Calculated properties

With PET-OMAD-S (machine-learned potential), we obtain for ordered RbO$_4$I$_{0.5}$Br$_{0.5}$ (space group I$\bar{4}$m2) (P = 10 GPa) a volume of 15.4 Å³/atom.